Computed values

## the gas-phase protolysis NiCp2 + CH3C(O)OH → Ni(CH3C(O)O)Cp + CpH
transition-state theory with Eckart tunneling on r²SCAN-D4//ωB97X-D3(BJ) results
remark: the same calculation in ωB97M-V missed its lab check on rates
log10 k_HPL at 100 °C (k in cm³/molecule/s): -20.5
log10 k_HPL at 200 °C (k in cm³/molecule/s): -19.1
log10 k_HPL at 300 °C (k in cm³/molecule/s): -18.2
log10 k_HPL at 400 °C (k in cm³/molecule/s): -17.5

## gas-phase oxygen transfer Rh(C2H4)2(acac) + N2O → RhO(C2H4)2(acac) + N2, acac: acetylacetonate
transition-state theory with Eckart tunneling on r²SCAN-D4//ωB97X-D3(BJ) results
remark: the same calculation in ωB97M-V missed its lab check on rates; needs a change of spin, so may be far slower; a far lower saddle may exist
log10 of the high-pressure-limit rate constant (cm³ molecule⁻¹ s⁻¹) for the triplet pathway at 100 °C: -34.8
log10 of the high-pressure-limit rate constant (cm³ molecule⁻¹ s⁻¹) for the triplet pathway at 200 °C: -30.0
log10 of the high-pressure-limit rate constant (cm³ molecule⁻¹ s⁻¹) for the triplet pathway at 300 °C: -26.9
log10 of the high-pressure-limit rate constant (cm³ molecule⁻¹ s⁻¹) for the triplet pathway at 400 °C: -24.7

## protonolysis reaction Ta(CH3O)5(g) + HI(g) → Ta(CH3O)4I(g) + CH3OH(g)
transition-state theory with Eckart tunneling on ωB97M-V//ωB97X-D3(BJ) results
remark: this method missed its lab check on rates; a lower saddle may exist; overstated, as the saddle lies below the reactants
log10 k_HPL at 100 °C (k in cm³/molecule/s): -12.3
log10 k_HPL at 200 °C (k in cm³/molecule/s): -12.7
log10 k_HPL at 300 °C (k in cm³/molecule/s): -12.9
log10 k_HPL at 400 °C (k in cm³/molecule/s): -13.1

## gas-phase protolysis Ti(N(CH3)2)2Cl2 + HCl → Ti(N(CH3)2)Cl3 + HN(CH3)2
transition-state theory with Eckart tunneling on r²SCAN-D4//ωB97X-D3(BJ) results
remark: the same calculation in ωB97M-V missed its lab check on rates; overstated, as the saddle lies below the reactants
log10 k_HPL at 100 °C (k in cm³/molecule/s): -10.2
log10 k_HPL at 200 °C (k in cm³/molecule/s): -10.8
log10 k_HPL at 300 °C (k in cm³/molecule/s): -11.2
log10 k_HPL at 400 °C (k in cm³/molecule/s): -11.5

## gas-phase silyl group transfer between NbI5 and SiHCl3 producing Nb(SiCl3)I4 and HI
transition-state theory with Eckart tunneling on ωB97M-V//ωB97X-D3(BJ) results
remark: not checked against measurements
log10 k_HPL at 100 °C (k in cm³/molecule/s): -30.8
log10 k_HPL at 200 °C (k in cm³/molecule/s): -27.7
log10 k_HPL at 300 °C (k in cm³/molecule/s): -25.7
log10 k_HPL at 400 °C (k in cm³/molecule/s): -24.3

## protolysis reaction Al(CH3)2Cl(g) + CH3C(O)OH(g) → Al(CH3C(O)O)(CH3)2(g) + HCl(g)
transition-state theory with Eckart tunneling on CCSD(T)//ωB97X-D3(BJ) results
remark: the same calculation in ωB97M-V missed its lab check on rates; overstated, as the saddle lies below the reactants
log10 k_HPL at 100 °C (k in cm³/molecule/s): -12.4
log10 k_HPL at 200 °C (k in cm³/molecule/s): -12.8
log10 k_HPL at 300 °C (k in cm³/molecule/s): -13.1
log10 k_HPL at 400 °C (k in cm³/molecule/s): -13.2

## the gas-phase protolysis TaBr5 + (CH3)3CNH2 → Ta((CH3)3CNH)Br4 + HBr
transition-state theory with Eckart tunneling on PBE0-D3(BJ)//ωB97X-D3(BJ) results
remark: the same calculation in ωB97M-V missed its lab check on rates
log10 k_HPL at 100 °C (k in cm³/molecule/s): -19.8
log10 k_HPL at 200 °C (k in cm³/molecule/s): -18.9
log10 k_HPL at 300 °C (k in cm³/molecule/s): -18.3
log10 k_HPL at 400 °C (k in cm³/molecule/s): -17.8

## gas-phase oxidative addition WCp2 + SiH4 → WH(SiH3)Cp2
transition-state theory with Eckart tunneling on PW6B95-D3(BJ)//ωB97X-D3(BJ) results
remark: the same calculation in ωB97M-V missed its lab check on rates; spin-contaminated; needs a change of spin, so may be far slower; another path, which needs no crossing of spins, may set the rate; may be far slower at low pressure; strong spin-orbit coupling is left out
log10 of the singlet-channel high-pressure limiting rate coefficient in cm³ molecule⁻¹ s⁻¹ at 100 °C: -15.8
log10 of the singlet-channel high-pressure limiting rate coefficient in cm³ molecule⁻¹ s⁻¹ at 200 °C: -15.1
log10 of the singlet-channel high-pressure limiting rate coefficient in cm³ molecule⁻¹ s⁻¹ at 300 °C: -14.6
log10 of the singlet-channel high-pressure limiting rate coefficient in cm³ molecule⁻¹ s⁻¹ at 400 °C: -14.2

## protonolysis reaction GeH(OCH3)3(g) + CH3OH(g) → Ge(OCH3)4(g) + H2(g)
transition-state theory with Eckart tunneling on PBE0-D3(BJ)//ωB97X-D3(BJ) results
remark: the same calculation in ωB97M-V missed its lab check on rates
log10 k_HPL at 100 °C (k in cm³/molecule/s): -32.4
log10 k_HPL at 200 °C (k in cm³/molecule/s): -28.9
log10 k_HPL at 300 °C (k in cm³/molecule/s): -26.5
log10 k_HPL at 400 °C (k in cm³/molecule/s): -24.7

## metathesis reaction AlH2(C2H5) + SiH4 → AlH3 + SiH3CH2CH3 in the gas phase
transition-state theory with Eckart tunneling on CCSD(T)//ωB97X-D3(BJ) results
remark: not checked against measurements
log10 k_HPL at 100 °C (k in cm³/molecule/s): -27.2
log10 k_HPL at 200 °C (k in cm³/molecule/s): -24.4
log10 k_HPL at 300 °C (k in cm³/molecule/s): -22.5
log10 k_HPL at 400 °C (k in cm³/molecule/s): -21.1

## protolysis reaction Rh(CH2CHCH2)(CO)2(g) + CH3C(O)OH(g) → Rh(CH3C(O)O)(CO)2(g) + CH3CHCH2(g)
transition-state theory with Eckart tunneling on PBE0-D3(BJ)//ωB97X-D3(BJ) results
remark: the same calculation in ωB97M-V missed its lab check on rates; part of the path wasn't followed, so the barrier may be higher
log10 k_HPL at 100 °C (k in cm³/molecule/s): -22.4
log10 k_HPL at 200 °C (k in cm³/molecule/s): -21.0
log10 k_HPL at 300 °C (k in cm³/molecule/s): -20.1
log10 k_HPL at 400 °C (k in cm³/molecule/s): -19.3

## vapor-phase conversion of RuCl2(CO)2 into Ru(NH2)2Cl2(CO)2 via N2H4 oxidative addition
transition-state theory with Eckart tunneling on PW6B95-D3(BJ)//ωB97X-D3(BJ) results
remark: the same calculation in ωB97M-V missed its lab check on rates; spin-contaminated; may be far slower at low pressure; the pair may be trapped as a complex
log10 k_HPL at 100 °C (k in cm³/molecule/s): -19.8
log10 k_HPL at 200 °C (k in cm³/molecule/s): -18.7
log10 k_HPL at 300 °C (k in cm³/molecule/s): -17.9
log10 k_HPL at 400 °C (k in cm³/molecule/s): -17.3

## gas-phase protolysis Ru(CH2CHCH2)2(cod) + N2H4 → Ru(CH2CHCH2)(NH2NH)(cod) + CH3CHCH2, cod: 1,5-cyclooctadiene
transition-state theory with Eckart tunneling on r²SCAN-D4//ωB97X-D3(BJ) results
remark: the same calculation in ωB97M-V missed its lab check on rates; a far lower saddle may exist
log10 k_HPL at 100 °C (k in cm³/molecule/s): -23.5
log10 k_HPL at 200 °C (k in cm³/molecule/s): -21.7
log10 k_HPL at 300 °C (k in cm³/molecule/s): -20.4
log10 k_HPL at 400 °C (k in cm³/molecule/s): -19.5

## the gas-phase protolysis Nb(CH3)3Cl2 + HI → Nb(CH3)2Cl2I + CH4
transition-state theory with Eckart tunneling on CCSD(T)//ωB97X-D3(BJ) results
remark: the same calculation in ωB97M-V missed its lab check on rates; its basis overbinds saddles with such heavy atoms, so the barrier is probably too low
log10 k_HPL at 100 °C (k in cm³/molecule/s): -18.3
log10 k_HPL at 200 °C (k in cm³/molecule/s): -17.3
log10 k_HPL at 300 °C (k in cm³/molecule/s): -16.6
log10 k_HPL at 400 °C (k in cm³/molecule/s): -16.1

## gas-phase abstraction Hf(N(CH3)2)3Cp + H → Hf(CH3NCH2)(N(CH3)2)2Cp + H2
transition-state theory with Eckart tunneling on PW6B95-D3(BJ)//ωB97X-D3(BJ) results
remark: not checked against measurements
log10 k_HPL at 100 °C (k in cm³/molecule/s): -10.7
log10 k_HPL at 200 °C (k in cm³/molecule/s): -10.7
log10 k_HPL at 300 °C (k in cm³/molecule/s): -10.7
log10 k_HPL at 400 °C (k in cm³/molecule/s): -10.6

## protonolysis reaction Ti(CH3)(NH2)Cl2(g) + NH3(g) → Ti(CH3)(NH2)2Cl(g) + HCl(g)
transition-state theory with Eckart tunneling on CCSD(T)//ωB97X-D3(BJ) results
remark: the same calculation in ωB97M-V missed its lab check on rates; its basis overbinds saddles with such heavy atoms, so the barrier is probably too low
log10 k_HPL at 100 °C (k in cm³/molecule/s): -23.3
log10 k_HPL at 200 °C (k in cm³/molecule/s): -21.2
log10 k_HPL at 300 °C (k in cm³/molecule/s): -19.8
log10 k_HPL at 400 °C (k in cm³/molecule/s): -18.8

## gas-phase ligand exchange Ni(dmap)2 + Si2H6 → NiH(dmap) + CH3N(CH3)CH2CH(CH3)OSiH2SiH3, dmap: 1-dimethylamino-2-propoxide
transition-state theory with Eckart tunneling on ωB97M-V//ωB97X-D3(BJ) results
remark: not checked against measurements; needs a change of spin, so may be far slower; a path in another spin may be far faster
log10 of the high-pressure-limit rate constant (cm³ molecule⁻¹ s⁻¹) for the triplet pathway at 100 °C: -17.4
log10 of the high-pressure-limit rate constant (cm³ molecule⁻¹ s⁻¹) for the triplet pathway at 200 °C: -15.8
log10 of the high-pressure-limit rate constant (cm³ molecule⁻¹ s⁻¹) for the triplet pathway at 300 °C: -15.5
log10 of the high-pressure-limit rate constant (cm³ molecule⁻¹ s⁻¹) for the triplet pathway at 400 °C: -15.4

## protonolysis reaction SiH2ClNH2(g) + NH3(g) → SiH2(NH2)2(g) + HCl(g)
transition-state theory with Eckart tunneling on ωB97M-V//ωB97X-D3(BJ) results
remark: this method missed its lab check on rates
log10 k_HPL at 100 °C (k in cm³/molecule/s): -19.1
log10 k_HPL at 200 °C (k in cm³/molecule/s): -18.0
log10 k_HPL at 300 °C (k in cm³/molecule/s): -17.2
log10 k_HPL at 400 °C (k in cm³/molecule/s): -16.6

## the gas-phase protolysis Ti(NH2)2CpCl + NH3 → Ti(NH2)3Cp + HCl
transition-state theory with Eckart tunneling on ωB97M-V//ωB97X-D3(BJ) results
remark: this method missed its lab check on rates; a lower saddle may exist
log10 k_HPL at 100 °C (k in cm³/molecule/s): -26.0
log10 k_HPL at 200 °C (k in cm³/molecule/s): -23.1
log10 k_HPL at 300 °C (k in cm³/molecule/s): -21.2
log10 k_HPL at 400 °C (k in cm³/molecule/s): -19.8

## gas-phase reaction of Rh(C2H4)2(acac) with PH3 to give RhH(C2H4)2(acac)(PH2), acac: acetylacetonate
transition-state theory with Eckart tunneling on PBE0-D3(BJ)//ωB97X-D3(BJ) results
remark: the same calculation in ωB97M-V missed its lab check on rates; may be far slower at low pressure
log10 k_HPL at 100 °C (k in cm³/molecule/s): -21.0
log10 k_HPL at 200 °C (k in cm³/molecule/s): -19.4
log10 k_HPL at 300 °C (k in cm³/molecule/s): -18.4
log10 k_HPL at 400 °C (k in cm³/molecule/s): -17.6

## the gas-phase abstraction SiHCl3 + GeH3 → SiHCl2 + GeH3Cl
transition-state theory with Eckart tunneling on ωB97M-V//ωB97X-D3(BJ) results
log10 k_HPL at 100 °C (k in cm³/molecule/s): -26.1
log10 k_HPL at 200 °C (k in cm³/molecule/s): -23.2
log10 k_HPL at 300 °C (k in cm³/molecule/s): -21.3
log10 k_HPL at 400 °C (k in cm³/molecule/s): -20.0

## protonolysis reaction ZrCl3I(g) + HI(g) → ZrCl2I2(g) + HCl(g)
transition-state theory with Eckart tunneling on CCSD(T)//ωB97X-D3(BJ) results
remark: the same calculation in ωB97M-V missed its lab check on rates; its basis overbinds saddles with such heavy atoms, so the barrier is probably too low
log10 k_HPL at 100 °C (k in cm³/molecule/s): -18.1
log10 k_HPL at 200 °C (k in cm³/molecule/s): -17.0
log10 k_HPL at 300 °C (k in cm³/molecule/s): -16.2
log10 k_HPL at 400 °C (k in cm³/molecule/s): -15.7

## the gas-phase abstraction Ta(CH3)3Cl2 + O → Ta(CH2)(CH3)2Cl2 + OH
transition-state theory with Eckart tunneling on CCSD(T)//ωB97X-D3(BJ) results
remark: not checked against measurements; in ωB97M-V at 300 °C it's limited by collisions, so only an upper bound; overstated, as the saddle lies below the reactants; the pair may be trapped as a complex; its basis overbinds saddles with such heavy atoms, so the barrier is probably too low
log10 k_HPL at 100 °C (k in cm³/molecule/s): -9.2
log10 k_HPL at 200 °C (k in cm³/molecule/s): -9.2
log10 k_HPL at 300 °C (k in cm³/molecule/s): -9.2
log10 k_HPL at 400 °C (k in cm³/molecule/s): -9.1

## gas-phase abstraction Ir(acac)3 + H → Ir(CH3C(O)CHC(CH2)O)(acac)2 + H2, acac: acetylacetonate
transition-state theory with Eckart tunneling on PBE0-D3(BJ)//ωB97X-D3(BJ) results
remark: not checked against measurements
log10 k_HPL at 100 °C (k in cm³/molecule/s): -12.3
log10 k_HPL at 200 °C (k in cm³/molecule/s): -11.9
log10 k_HPL at 300 °C (k in cm³/molecule/s): -11.6
log10 k_HPL at 400 °C (k in cm³/molecule/s): -11.3